Relaxed structures from a DFT study of these cases:
- C on O's site with added H near the interface of amorphous SiO2 on amorphous InGaZnO4
- C on O's site near the interface of amorphous SiO2 on amorphous InGaZnO4

They can include metastable forms and reference structures, such as a clean host or a free molecule. Learned potentials proposed many of the starting structures, and made any amorphous part.

A periodic cell (CGa20In20O149Si35Zn20, charge +4), relaxed in r2SCAN:
245
Lattice="11 0 0 0 11 0 0 0 26.3236" pbc="T T T"
Si 9.304 10.091 0.111
O 7.606 9.98 0.211
O 4.65 10.273 0.291
O 6.718 1.913 0.369
O 9.77 0.539 0.527
Zn 8.845 2.138 0.526
Zn 0.468 5.795 0.539
O 1.571 7.465 0.523
O 4.645 3.744 0.594
Ga 6.271 0.183 0.717
O 2.089 2.513 0.735
O 1.964 10.387 0.801
In 5.436 5.791 0.899
O 9.566 5.981 1.033
O 10.016 9.025 1.142
O 6.69 7.448 1.159
Ga 0.912 8.787 1.828
Zn 3.036 3.908 1.897
In 8.675 7.568 1.91
O 9.188 3.177 2.139
In 1.817 1.015 2.151
O 1.125 4.779 2.19
Zn 4.551 9.514 2.487
O 6.078 10.943 2.514
O 4.352 5.474 2.684
O 2.662 8.533 2.805
Ga 10.772 3.661 2.861
O 10.959 7.54 3.081
O 0.688 10.335 3.166
O 3.465 0.024 3.27
Zn 7.936 2.454 3.331
O 6.129 2.968 3.279
O 3.262 2.65 3.39
O 0.631 2.153 3.538
Zn 3.694 7.093 3.643
O 8.201 8.632 3.681
Ga 5.589 4.627 3.812
Zn 0.868 5.991 3.813
Zn 7.395 10.369 3.845
In 5.009 1.33 3.913
O 7.07 5.736 3.893
O 5.14 8.382 4.096
Ga 2.244 9.898 4.115
O 8.578 0.891 4.275
O 10.385 4.601 4.484
In 10.653 0.646 4.694
Zn 6.834 7.525 4.721
In 10.003 8.234 4.791
O 2.459 6.239 4.909
Ga 2.444 2.301 5.001
O 6.16 0.071 5.287
In 8.456 5.024 5.301
O 1.786 0.62 5.426
O 4.867 4.806 5.529
O 2.7 9.091 5.682
O 4.221 2.072 5.833
O 7.317 3.319 5.836
Zn 5.025 9.451 5.786
O 10.627 9.874 5.82
O 8.657 7.019 5.909
O 0.261 7.054 6.132
O 1.837 3.629 6.189
Ga 3.134 4.992 6.196
Zn 10.857 3.682 6.26
In 7.866 1.284 6.368
O 10.083 1.902 6.351
Ga 1.98 7.578 6.441
O 6.207 8.028 6.721
Ga 5.649 3.609 6.772
In 1.981 10.538 7.231
O 9.437 4.817 7.312
Ga 4.476 1.079 7.391
O 3.199 6.46 7.376
Ga 10.045 6.663 7.481
O 4.297 10.258 7.466
O 8.134 10.502 7.501
Zn 10.008 9.866 7.649
O 6.057 1.93 7.72
Zn 5.246 6.641 7.698
Ga 7.526 8.761 7.782
O 3.943 3.98 7.884
O 6.422 4.937 8.016
O 1.685 8.64 8.174
O 2.835 1.284 8.307
Zn 10.359 1.684 8.324
O 9.216 8.112 8.347
O 0.329 0.01 8.472
O 8.452 2.232 8.513
Ga 2.445 3.069 8.508
Ga 8.049 4.063 8.535
O 0.614 3.216 8.776
O 0.454 6.168 8.783
O 4.499 7.707 9.273
In 2.367 6.996 9.368
Ga 6.794 1.576 9.497
O 6.835 8.991 9.527
In 4.793 9.736 9.503
Zn 4.988 4.228 9.728
Ga 10.949 4.673 9.674
O 5.13 0.723 9.898
Zn 0.944 9.626 9.924
O 9.084 4.817 9.952
O 6.685 3.333 10.206
O 3.234 3.141 10.311
O 3.74 5.725 10.631
O 2.884 10.087 10.617
In 8.322 9.808 10.662
In 3.176 1.133 10.782
O 10.301 10.29 10.804
Ga 8.229 6.066 10.933
Ga 5.055 7.027 10.914
O 7.665 0.779 10.975
O 6.495 5.997 11.061
O 1.484 7.99 11.094
O 0.826 4.89 11.322
O 9.765 2.486 11.501
Zn 2.74 4.419 11.667
O 9.343 7.166 11.723
Ga 10.563 0.827 11.796
O 1.326 1.371 11.903
In 7.723 2.68 11.999
O 4.833 8.498 12.008
In 0.379 6.796 12.386
Zn 10.982 3.595 12.534
In 2.808 9.046 12.574
O 7.619 9.366 12.599
O 3.72 0.813 12.873
O 5.778 2.642 12.935
O 8.09 4.767 13.139
O 2.398 7.056 13.424
Zn 8.644 7.962 13.383
Ga 5.858 9.17 13.426
O 9.985 10.835 13.403
Zn 8.039 0.103 13.567
Si 5.095 1.28 13.621
O 3.203 4.491 13.575
O 6.105 0.029 13.668
O 10.894 5.227 13.754
O 10.519 8.174 13.805
O 1.395 10.07 13.878
In 1.878 1.211 13.999
O 8.356 1.975 14.03
O 0.024 2.32 13.982
Si 10.837 9.7 14.243
C 8.194 5.205 14.289
Si 3.176 5.978 14.286
O 4.865 6.118 14.437
O 6.891 7.805 14.419
O 4.202 9.217 14.475
In 4.997 3.811 14.623
Si 9.707 2.248 14.917
O 4.662 1.87 15.053
O 7.069 5.202 15.061
Si 10.004 5.16 15.08
Si 6.188 6.646 15.269
O 9.538 3.715 15.596
O 1.995 2.046 15.829
O 2.79 5.862 15.827
O 10.254 9.763 15.76
O 9.943 1.268 16.149
Si 4.057 9.704 16.051
O 10.634 5.936 16.31
O 2.789 10.653 16.331
O 5.428 10.456 16.415
O 7.893 10.803 16.617
Si 9.512 10.832 16.742
O 4.332 3.949 16.849
O 6.023 6.882 16.818
Si 2.401 1.09 17.05
O 3.945 8.415 17.016
Si 3.18 5.148 17.234
Si 6.491 0.23 17.336
O 6.214 1.853 17.33
O 1.717 4.725 17.762
Si 0.276 5.545 17.77
O 3.662 1.633 17.924
Si 4.89 2.648 17.859
Si 4.889 7.447 17.896
O 1.229 0.905 18.121
O 3.978 6.139 18.225
O 9.972 10.641 18.258
O 0.513 7.007 18.389
O 10.242 4.614 18.561
O 6.412 10.699 18.857
Si 10.934 0.697 19.051
O 5.675 8.161 19.106
O 10.052 2.045 19.211
O 5.244 3.341 19.256
O 2.542 8.115 19.69
Si 10.202 3.542 19.785
Si 1.085 7.416 19.838
Si 5.787 9.624 19.896
O 4.258 9.965 20.299
O 3.057 4.09 20.43
O 0.375 0.11 20.471
O 0.577 3.556 20.618
Si 4.647 3.954 20.635
O 0.112 8.478 20.559
O 8.968 3.978 20.739
O 1.244 6.071 20.7
O 5.232 5.447 20.856
Si 3.279 8.852 20.944
Si 1.69 4.585 21.125
O 6.604 9.642 21.279
Si 0.589 9.801 21.385
O 4.061 7.711 21.797
O 2.145 9.602 21.808
O 4.979 3.02 21.902
Si 4.993 6.43 22.122
Si 8.765 3.909 22.339
O 6.454 6.954 22.521
O 7.497 2.985 22.665
O 1.865 4.625 22.724
O 10.746 9.946 22.726
O 5.956 0.798 22.768
O 8.896 8.045 22.836
Si 6.641 10.33 22.779
Si 6.025 2.39 22.964
O 10.149 3.396 22.994
O 8.529 5.386 23.034
O 8.218 10.587 23.081
Si 7.876 6.87 23.24
O 4.324 5.521 23.312
Si 9.369 9.508 23.398
Si 2.882 5.02 23.903
O 5.97 9.417 23.919
O 5.619 2.8 24.49
Si 10.573 3.417 24.559
O 2.352 6.323 24.725
O 0.721 2.306 24.807
O 2.946 3.676 24.825
O 7.651 6.943 24.86
O 9.638 9.471 24.984
O 2.846 9.065 25.095
O 2.984 0.894 25.196
O 10.915 4.902 25.169
O 9.127 3.165 25.3
Si 2.217 2.342 25.435
In 8.722 5.253 25.646
In 6.238 8.413 25.643
Si 2.768 7.545 25.705
Si 3.097 10.438 25.944
Si 5.901 3.2 26.03
O 6.835 4.545 26.189
O 4.328 7.261 26.182

A periodic cell (CGa20In20O149Si35Zn20, charge +2), relaxed in r2SCAN:
245
Lattice="11 0 0 0 11 0 0 0 26.3236" pbc="T T T"
Si 9.275 10.099 0.096
O 7.578 9.972 0.178
O 4.667 10.289 0.226
O 6.688 1.921 0.4
O 9.702 0.563 0.492
O 1.538 7.483 0.535
O 4.606 3.754 0.608
Zn 0.431 5.805 0.578
Ga 6.266 0.185 0.726
Zn 8.805 2.175 0.656
O 2.108 2.518 0.764
O 1.991 10.412 0.832
In 5.397 5.802 0.899
O 9.524 6.024 1.026
O 9.991 9.049 1.145
O 6.638 7.473 1.172
In 8.636 7.599 1.921
Ga 0.922 8.794 1.864
Zn 3.027 3.906 1.963
In 1.876 1.028 2.211
O 9.117 3.246 2.235
O 1.111 4.784 2.206
O 6.105 10.888 2.513
Zn 4.622 9.471 2.572
O 4.369 5.463 2.705
O 2.714 8.514 2.815
Ga 10.754 3.664 2.897
O 10.988 7.542 3.095
O 6.103 2.948 3.224
O 0.741 10.307 3.188
O 3.522 0.001 3.295
O 0.565 2.111 3.456
Zn 7.938 2.535 3.541
O 3.246 2.615 3.451
Zn 3.729 7.077 3.689
O 8.228 8.624 3.706
Ga 5.64 4.617 3.807
O 7.115 5.729 3.937
Zn 0.886 5.99 3.861
Zn 7.451 10.375 3.864
In 5.062 1.3 3.958
Ga 2.294 9.874 4.133
O 5.18 8.34 4.152
O 8.629 0.879 4.303
O 10.436 4.615 4.527
In 10.711 0.655 4.721
Zn 6.88 7.514 4.792
In 10.044 8.244 4.817
O 2.493 6.231 4.938
Ga 2.597 2.288 5.143
O 6.201 0.029 5.277
O 1.846 0.634 5.441
In 8.502 5.045 5.387
O 4.904 4.744 5.512
O 7.393 3.258 5.662
O 2.774 9.089 5.702
Zn 5.078 9.448 5.844
O 10.707 9.875 5.823
O 4.332 2.028 5.931
O 8.7 7.049 5.946
O 1.931 3.642 6.245
Ga 3.215 5.016 6.232
O 0.309 7.07 6.159
Zn 10.941 3.714 6.315
In 7.971 1.288 6.401
O 10.17 1.928 6.359
Ga 2.031 7.589 6.489
Ga 5.742 3.575 6.749
O 6.263 8.028 6.765
O 9.512 4.822 7.339
In 2.12 10.557 7.254
O 3.275 6.472 7.396
O 8.236 10.482 7.412
Ga 10.115 6.674 7.542
O 4.367 10.269 7.524
Ga 4.628 1.091 7.603
O 6.239 1.945 7.703
Zn 10.109 9.9 7.676
O 6.59 4.933 7.847
Zn 5.369 6.617 7.798
Ga 7.6 8.787 7.793
O 4.074 3.995 7.939
O 1.764 8.648 8.19
Zn 10.484 1.705 8.341
O 0.459 0.043 8.444
O 2.916 1.322 8.357
O 9.301 8.158 8.369
O 8.585 2.209 8.539
Ga 2.547 3.114 8.557
Ga 8.094 4.051 8.642
O 0.709 3.255 8.771
O 0.529 6.164 8.789
O 4.554 7.715 9.3
In 2.428 6.995 9.402
O 6.934 9.06 9.525
Ga 7.004 1.499 9.573
In 4.905 9.725 9.581
Ga 10.985 4.676 9.698
O 5.234 0.768 9.775
Zn 5.083 4.231 9.818
Zn 1.061 9.644 9.933
O 9.147 4.84 9.981
O 6.819 3.327 10.125
O 3.317 3.157 10.352
O 3.761 5.736 10.652
O 6.511 5.983 10.731
O 3.013 10.093 10.664
O 10.354 10.255 10.655
In 3.23 1.147 10.811
In 8.576 9.256 10.762
Ga 5.089 7.019 10.956
O 7.832 0.735 11.089
O 1.525 8.003 11.102
Ga 8.238 5.905 11.198
O 0.88 4.918 11.321
O 9.892 2.528 11.382
O 9.348 7.308 11.437
Ga 10.542 0.806 11.648
Zn 2.77 4.434 11.704
O 1.332 1.267 11.818
In 7.884 2.802 11.999
O 4.848 8.453 12.07
In 0.335 6.814 12.365
Zn 10.992 3.629 12.549
In 2.795 8.991 12.628
O 5.852 2.728 12.72
O 7.607 9.176 12.652
O 8.219 4.913 12.821
O 3.727 1.083 12.909
Zn 7.991 0.114 13.105
O 9.962 10.843 13.232
O 2.356 7.018 13.448
O 6.067 0.095 13.506
O 3.349 4.505 13.547
Zn 8.511 7.695 13.547
Ga 5.827 9.234 13.496
Si 5.178 1.443 13.566
O 10.93 5.219 13.741
O 10.457 8.197 13.683
In 1.823 1.189 13.926
O 8.348 1.917 13.92
O 1.336 10.066 13.864
O 0.017 2.306 13.955
C 8.309 5.738 14.032
Si 10.748 9.713 14.128
Si 3.158 5.947 14.313
In 5.37 4.024 14.392
O 4.063 9.389 14.417
O 4.801 6.253 14.505
Si 9.654 2.239 14.844
O 7.065 5.456 14.822
O 6.627 8.164 14.81
O 4.997 2.138 15.007
Si 9.856 5.156 14.965
Si 6.138 6.759 15.348
O 9.439 3.695 15.483
O 10.111 9.771 15.628
O 2.123 1.926 15.766
O 2.691 5.771 15.822
Si 3.997 9.712 16.033
O 9.881 1.267 16.091
O 10.497 5.87 16.265
O 5.307 10.585 16.35
O 2.68 10.504 16.514
O 7.81 10.814 16.638
Si 9.424 10.832 16.653
O 6.01 6.636 16.935
O 4.078 8.334 16.871
O 4.213 3.909 16.974
Si 2.379 1.028 17.061
Si 3.075 5.083 17.243
Si 6.406 0.252 17.317
O 6.176 1.868 17.408
Si 0.147 5.491 17.707
O 1.592 4.684 17.76
O 3.641 1.541 17.949
Si 4.815 2.633 17.886
Si 4.857 7.344 17.885
O 1.149 1.028 18.092
O 3.812 6.147 18.228
O 9.956 10.626 18.155
O 0.385 6.953 18.355
O 10.133 4.577 18.563
O 6.298 10.631 18.811
Si 10.864 0.691 18.987
O 5.572 8.098 19.125
O 9.95 2.007 19.243
O 5.176 3.247 19.332
O 2.422 8.108 19.639
Si 10.114 3.515 19.787
Si 0.979 7.375 19.783
Si 5.686 9.582 19.866
O 4.159 9.931 20.282
O 0.323 0.052 20.386
O 2.977 4.046 20.463
O 0.002 8.425 20.526
O 0.485 3.542 20.636
Si 4.568 3.906 20.663
O 1.18 6.053 20.677
O 8.9 3.951 20.777
O 5.154 5.406 20.856
Si 3.175 8.812 20.898
Si 1.607 4.57 21.124
O 6.509 9.637 21.253
Si 0.493 9.758 21.324
O 3.969 7.674 21.75
O 2.04 9.543 21.781
O 4.892 3.019 21.97
Si 4.916 6.412 22.1
Si 8.7 3.885 22.374
O 6.385 6.93 22.494
O 7.432 2.959 22.702
O 1.782 4.644 22.729
O 10.641 9.943 22.657
O 5.88 0.779 22.785
O 8.824 8.02 22.849
Si 6.552 10.303 22.759
Si 5.955 2.37 22.998
O 10.075 3.378 23.054
O 8.452 5.367 23.066
O 8.127 10.554 23.081
Si 7.79 6.855 23.247
O 4.252 5.53 23.312
Si 9.297 9.494 23.385
Si 2.808 5.037 23.902
O 5.887 9.367 23.881
O 5.566 2.772 24.53
Si 10.522 3.416 24.616
O 2.291 6.349 24.722
O 2.892 3.699 24.831
O 0.683 2.319 24.862
O 7.558 6.94 24.864
O 9.62 9.481 24.964
O 2.809 9.083 25.106
O 2.952 0.911 25.194
O 10.873 4.914 25.192
O 9.096 3.173 25.389
Si 2.191 2.359 25.465
In 8.676 5.271 25.657
Si 2.722 7.561 25.709
In 6.164 8.44 25.651
Si 3.092 10.458 25.948
Si 5.865 3.197 26.061
O 6.792 4.551 26.193
O 4.28 7.26 26.175

A periodic cell (CGa20In20O149Si35Zn20, charge +1, net moment 1 μB), relaxed in r2SCAN:
245
Lattice="11 0 0 0 11 0 0 0 26.3236" pbc="T T T"
Si 9.26 10.092 0.09
O 7.563 9.987 0.161
O 4.648 10.308 0.219
O 9.702 0.561 0.445
O 6.68 1.93 0.409
O 1.518 7.493 0.535
O 4.583 3.761 0.598
Zn 0.424 5.806 0.58
Ga 6.252 0.192 0.726
Zn 8.804 2.169 0.653
O 2.054 2.534 0.735
O 1.969 10.428 0.813
In 5.392 5.813 0.92
O 9.525 6.018 1.039
O 9.968 9.051 1.148
O 6.668 7.46 1.162
Zn 3 3.932 1.934
Ga 0.888 8.801 1.884
In 8.656 7.584 1.981
In 1.852 1.043 2.191
O 9.131 3.216 2.235
O 1.098 4.802 2.212
O 6.093 10.898 2.509
Zn 4.584 9.486 2.56
O 4.347 5.475 2.705
O 2.641 8.528 2.828
Ga 10.746 3.679 2.918
O 10.92 7.554 3.112
O 6.102 2.987 3.212
O 0.703 10.346 3.169
O 3.495 0.003 3.265
O 3.233 2.604 3.364
O 0.595 2.149 3.515
Zn 7.926 2.551 3.553
Zn 3.681 7.091 3.679
O 8.206 8.641 3.744
Ga 5.629 4.646 3.816
In 5.034 1.328 3.9
O 7.118 5.754 3.93
Zn 0.847 6.011 3.887
Zn 7.408 10.388 3.905
O 5.147 8.344 4.103
Ga 2.253 9.914 4.146
O 8.604 0.889 4.313
O 10.396 4.641 4.527
In 10.684 0.658 4.732
Zn 6.835 7.526 4.781
O 2.467 6.25 4.939
In 10.013 8.262 4.87
Ga 2.511 2.318 5.04
O 6.12 0.06 5.275
O 1.852 0.63 5.412
In 8.478 5.073 5.415
O 4.9 4.794 5.518
O 7.362 3.276 5.688
O 2.774 9.095 5.694
O 4.287 2.093 5.827
Zn 5.025 9.433 5.81
O 10.803 9.87 5.836
O 8.677 7.077 6.021
O 1.882 3.669 6.141
Ga 3.189 5.01 6.234
O 0.289 7.064 6.182
Zn 10.918 3.726 6.325
In 7.945 1.306 6.423
O 10.153 1.936 6.363
Ga 2.016 7.598 6.484
O 6.224 8.024 6.724
Ga 5.713 3.595 6.754
O 8.268 10.412 7.23
In 2.077 10.562 7.248
Ga 4.578 1.083 7.388
O 9.482 4.822 7.362
O 3.256 6.481 7.393
O 4.363 10.269 7.502
Ga 10.109 6.676 7.585
O 6.158 1.925 7.721
Ga 7.6 8.764 7.731
Zn 10.115 9.902 7.676
Zn 5.336 6.636 7.781
O 4.016 3.996 7.891
O 6.538 4.92 7.902
O 1.752 8.653 8.194
O 2.946 1.304 8.303
Zn 10.458 1.713 8.35
O 9.297 8.172 8.423
O 0.439 0.058 8.465
O 8.535 2.176 8.521
Ga 2.557 3.071 8.59
O 0.715 3.249 8.749
Ga 8.081 4.039 8.656
O 0.514 6.162 8.82
O 4.553 7.741 9.296
In 2.436 6.986 9.398
O 6.949 9.126 9.455
In 4.906 9.756 9.544
Ga 6.947 1.493 9.607
Ga 0.005 4.653 9.716
Zn 5.109 4.266 9.759
Zn 1.1 9.638 9.945
O 5.254 0.74 9.964
O 9.163 4.78 10.014
O 6.827 3.336 10.13
O 3.346 3.135 10.347
O 3.821 5.723 10.623
O 6.567 6.046 10.689
In 8.617 9.174 10.686
O 3.009 10.092 10.684
O 10.394 10.204 10.694
In 3.301 1.138 10.883
Ga 5.119 7.039 10.938
O 7.89 0.758 11.081
O 1.56 7.973 11.117
Ga 8.266 5.883 11.205
O 0.931 4.892 11.325
O 9.97 2.503 11.377
O 9.399 7.267 11.442
Ga 10.593 0.769 11.651
Zn 2.827 4.435 11.685
O 1.377 1.269 11.865
In 7.957 2.787 11.967
O 4.864 8.432 12.098
In 0.373 6.789 12.375
Zn 0.093 3.573 12.549
In 2.818 8.973 12.634
O 7.627 9.152 12.599
O 5.905 2.681 12.673
O 8.171 4.911 12.84
Zn 8.023 0.094 13.032
O 3.773 1.078 12.988
O 9.994 10.84 13.253
O 3.449 4.519 13.518
O 2.377 7 13.479
Zn 8.541 7.696 13.522
Ga 5.862 9.228 13.491
O 6.122 0.084 13.556
Si 5.243 1.442 13.6
O 10.941 5.184 13.727
O 10.484 8.184 13.692
O 8.387 1.908 13.897
O 1.361 10.049 13.896
In 1.856 1.164 13.967
O 0.062 2.303 14.002
C 8.329 5.748 14.034
Si 10.77 9.7 14.139
In 5.5 4.058 14.261
Si 3.217 5.938 14.318
O 4.088 9.381 14.43
O 4.841 6.297 14.515
Si 9.672 2.229 14.843
O 6.674 8.187 14.83
Si 9.871 5.141 14.95
O 7.105 5.482 14.859
O 5.118 2.212 15.011
Si 6.17 6.787 15.367
O 9.44 3.688 15.481
O 10.124 9.759 15.641
O 2.186 1.915 15.802
O 2.74 5.712 15.82
Si 4.013 9.705 16.038
O 9.878 1.262 16.102
O 10.512 5.862 16.248
O 5.308 10.598 16.365
O 2.688 10.48 16.533
O 7.818 10.796 16.659
Si 9.431 10.822 16.656
O 4.099 8.334 16.887
O 6.036 6.649 16.956
Si 2.411 1.004 17.091
O 4.197 3.868 17.069
Si 6.417 0.242 17.334
Si 3.089 5.06 17.264
O 6.194 1.854 17.452
Si 0.146 5.498 17.698
O 1.591 4.703 17.775
Si 4.824 2.6 17.937
Si 4.869 7.336 17.897
O 3.671 1.483 18
O 1.168 1.016 18.109
O 3.821 6.145 18.236
O 9.969 10.618 18.159
O 0.36 6.966 18.345
O 10.128 4.583 18.554
O 6.31 10.606 18.822
Si 10.871 0.688 18.987
O 9.961 2.009 19.229
O 5.57 8.082 19.154
O 5.192 3.191 19.395
O 2.405 8.124 19.622
Si 10.109 3.518 19.773
Si 0.964 7.386 19.768
Si 5.685 9.571 19.879
O 4.157 9.927 20.287
O 0.311 0.059 20.4
O 2.968 4.047 20.46
O 10.989 8.431 20.522
O 0.473 3.557 20.635
Si 4.555 3.888 20.689
O 1.176 6.064 20.657
O 8.88 3.933 20.752
O 5.153 5.385 20.872
Si 3.163 8.809 20.889
Si 1.599 4.583 21.116
O 6.502 9.635 21.268
Si 0.483 9.758 21.327
O 3.946 7.659 21.733
O 2.032 9.54 21.778
O 4.84 3.012 22.014
Si 4.904 6.409 22.099
Si 8.672 3.885 22.349
O 6.366 6.947 22.487
O 7.399 2.966 22.679
O 1.772 4.673 22.719
O 10.635 9.935 22.664
O 5.87 0.776 22.795
O 8.808 8.022 22.829
Si 6.547 10.302 22.773
Si 5.934 2.368 23.012
O 10.043 3.381 23.039
O 8.43 5.373 23.012
O 8.123 10.557 23.086
Si 7.777 6.853 23.229
O 4.243 5.539 23.318
Si 9.286 9.486 23.386
Si 2.796 5.047 23.902
O 5.885 9.363 23.892
O 5.564 2.77 24.543
Si 10.496 3.425 24.6
O 2.286 6.354 24.731
O 0.661 2.327 24.819
O 2.875 3.698 24.811
O 7.554 6.927 24.845
O 9.601 9.45 24.964
O 2.799 9.088 25.102
O 2.93 0.919 25.174
O 10.853 4.921 25.176
Si 2.161 2.363 25.443
O 9.075 3.18 25.382
In 8.661 5.278 25.681
Si 2.712 7.571 25.721
In 6.173 8.435 25.663
Si 3.074 10.469 25.941
Si 5.853 3.203 26.074
O 6.777 4.557 26.202
O 4.271 7.273 26.191

A periodic cell (CGa20In20O149Si35Zn20, charge -2), relaxed in r2SCAN:
245
Lattice="11 0 0 0 11 0 0 0 26.3236" pbc="T T T"
O 6.865 4.546 -0.001
O 4.76 10.316 0.04
O 7.618 9.968 0.142
Si 9.311 10.064 0.092
O 9.756 0.544 0.393
O 6.728 1.889 0.4
O 1.539 7.483 0.515
Zn 8.849 2.142 0.638
O 4.633 3.734 0.578
Zn 0.448 5.782 0.613
Ga 6.29 0.154 0.739
O 2.155 2.507 0.739
O 2.117 10.448 0.813
In 5.395 5.801 0.949
O 9.546 6.03 1.004
O 6.638 7.477 1.158
O 9.986 9.033 1.173
In 8.629 7.562 1.944
Ga 0.928 8.707 1.932
Zn 3.002 3.882 2.005
In 1.929 1.001 2.223
O 9.055 3.238 2.198
O 1.074 4.733 2.204
O 6.094 10.769 2.498
O 4.315 5.39 2.697
Zn 4.668 9.354 2.742
O 2.724 8.444 2.84
Ga 10.705 3.608 2.884
O 10.962 7.467 3.094
O 0.762 10.239 3.145
O 6.028 2.839 3.165
O 0.448 1.996 3.313
O 3.55 10.914 3.332
O 3.156 2.524 3.452
Zn 7.886 2.487 3.515
O 8.175 8.543 3.714
Ga 5.597 4.511 3.796
Zn 3.686 6.986 3.763
O 7.059 5.633 3.918
Zn 0.813 5.907 3.942
Zn 7.436 10.289 3.899
In 5.072 1.197 4.026
Ga 2.276 9.835 4.165
O 8.587 0.823 4.253
O 5.163 8.197 4.282
O 10.397 4.518 4.521
In 10.673 0.609 4.688
In 9.98 8.178 4.818
O 2.447 6.122 4.941
Zn 6.858 7.39 4.924
Ga 2.614 2.208 5.199
O 6.182 10.872 5.299
O 1.797 0.56 5.399
In 8.436 4.932 5.402
O 4.816 4.583 5.459
O 7.319 3.142 5.585
O 2.705 8.999 5.714
O 10.65 9.827 5.776
O 4.313 1.885 5.937
O 8.63 6.948 5.888
Zn 5.059 9.296 6.002
O 0.225 6.984 6.105
O 10.133 1.873 6.319
O 1.918 3.56 6.284
Ga 3.209 4.989 6.295
In 7.955 1.241 6.393
Zn 10.921 3.659 6.374
Ga 1.919 7.53 6.534
Ga 5.677 3.508 6.762
O 6.261 7.933 6.96
O 9.482 4.756 7.308
In 2.082 10.486 7.264
O 3.053 6.395 7.448
O 8.244 10.481 7.436
Ga 10.04 6.613 7.529
O 4.295 10.139 7.606
Ga 4.589 0.952 7.706
O 6.198 1.835 7.66
O 6.646 4.909 7.678
Zn 10.11 9.816 7.662
O 4.055 3.919 7.895
Ga 7.564 8.836 7.894
O 2.825 1.27 8.235
O 1.603 8.613 8.175
Zn 10.412 1.652 8.34
O 9.26 8.119 8.308
O 0.4 0.015 8.423
Ga 2.445 3.048 8.438
Zn 5.732 6.614 8.419
O 8.541 2.192 8.512
Ga 8.012 4.022 8.629
O 0.599 3.251 8.705
O 0.408 6.137 8.77
In 2.339 6.943 9.413
Ga 6.905 1.441 9.514
O 4.392 7.636 9.49
O 6.9 9.131 9.602
O 5.121 0.693 9.728
Ga 10.816 4.653 9.67
In 4.815 9.594 9.833
O 6.68 3.305 9.936
Zn 4.897 4.11 9.854
O 8.981 4.94 9.935
Zn 0.974 9.629 9.96
O 3.184 3.056 10.222
O 6.346 6.177 10.456
O 3.574 5.554 10.575
O 2.858 10.134 10.743
O 10.313 10.337 10.693
In 3.156 1.143 10.915
In 8.463 9.434 10.933
O 7.766 0.698 11.01
O 1.444 8.005 11.072
Ga 7.995 5.917 11.246
O 9.829 2.62 11.324
O 0.662 4.964 11.268
Ga 4.818 6.741 11.374
Ga 10.535 0.933 11.625
Zn 2.49 4.261 11.564
O 9.084 7.355 11.595
O 1.258 1.582 11.845
In 7.808 2.801 11.825
O 4.75 8.536 12.037
O 5.757 2.591 12.329
In 0.217 6.862 12.329
Zn 10.82 3.768 12.61
O 7.632 4.742 12.612
In 2.657 8.992 12.739
O 7.574 9.326 12.848
O 3.637 1.204 12.983
O 4.582 5.733 13.093
O 9.894 0.096 13.208
Zn 7.872 0.245 13.291
O 2.228 6.919 13.392
O 5.923 0.151 13.534
Si 5.146 1.597 13.486
O 2.445 4.203 13.462
O 10.645 8.539 13.469
O 10.411 5.408 13.587
Ga 5.71 9.233 13.567
Zn 8.675 7.942 13.668
O 1.38 10.454 13.784
O 8.217 2.089 13.904
Si 3.116 5.64 13.902
In 1.828 1.708 13.956
In 6.018 4.285 13.973
Si 10.831 10.024 14.023
O 10.876 2.556 14.116
O 3.908 9.409 14.47
O 6.111 7.923 14.719
O 5.194 2.531 14.777
Si 9.444 2.526 14.895
Si 9.762 5.478 15.1
C 8.609 6.817 15.195
O 9.096 4.013 15.408
O 3.358 5.667 15.505
O 6.23 5.396 15.609
O 10.253 10.079 15.551
Si 6.889 6.866 15.673
O 2.187 2.005 15.906
O 0.057 5.578 16.097
Si 3.98 9.722 16.069
O 9.604 1.549 16.176
O 5.295 10.652 16.259
Si 9.423 0.001 16.588
O 2.677 10.516 16.613
O 7.832 10.708 16.572
Si 3.552 5.116 17.013
Si 2.464 1.048 17.14
O 4.409 3.767 17.065
O 4.173 8.471 17.061
O 6.608 7.372 17.216
Si 6.436 0.18 17.252
O 6.302 1.788 17.415
O 2.066 4.861 17.647
Si 0.554 5.435 17.597
Si 4.959 2.549 17.935
Si 5.168 7.51 17.903
O 3.771 1.456 18.031
O 4.321 6.14 18.014
O 9.984 10.739 18.079
O 1.238 1.096 18.199
O 0.546 6.929 18.26
O 10.559 4.495 18.488
O 6.305 10.548 18.747
Si 10.906 0.711 18.986
O 10.006 2.021 19.317
O 5.351 3.105 19.421
O 5.546 8.101 19.388
O 2.537 8.099 19.618
Si 1.105 7.338 19.699
Si 10.304 3.538 19.757
Si 5.736 9.625 19.928
O 3.09 3.971 20.443
O 4.228 9.996 20.427
O 0.294 10.976 20.367
O 0.088 8.343 20.469
O 1.31 6.001 20.579
O 0.618 3.482 20.693
Si 4.676 3.846 20.664
O 9.084 4.087 20.703
O 5.213 5.365 20.866
Si 3.251 8.802 20.899
Si 1.742 4.543 21.092
Si 0.529 9.683 21.283
O 6.641 9.783 21.258
O 3.979 7.641 21.783
O 2.072 9.505 21.754
O 4.947 3.013 22.026
Si 4.969 6.4 22.081
Si 8.796 3.939 22.286
O 6.437 6.95 22.428
O 7.524 2.986 22.546
O 10.703 9.852 22.638
O 1.899 4.691 22.691
O 8.851 8.019 22.845
Si 6.661 10.343 22.794
O 6 0.819 22.898
Si 6.075 2.418 23.008
O 10.133 3.411 23.023
O 8.494 5.386 23.013
O 8.236 10.576 23.143
Si 7.81 6.856 23.229
O 4.351 5.544 23.34
Si 9.366 9.463 23.406
O 5.99 9.331 23.835
Si 2.893 5.057 23.899
O 5.755 2.89 24.526
Si 10.555 3.433 24.595
O 2.336 6.361 24.702
O 0.729 2.348 24.83
O 2.947 3.705 24.804
O 7.55 6.904 24.837
O 9.699 9.404 24.978
O 2.985 0.93 25.12
O 2.828 9.09 25.08
O 10.896 4.926 25.177
Si 2.237 2.37 25.448
O 9.128 3.161 25.354
In 8.694 5.261 25.661
Si 2.737 7.575 25.706
In 6.157 8.45 25.654
Si 3.157 10.483 25.898
Si 5.938 3.205 26.104
O 4.287 7.263 26.182
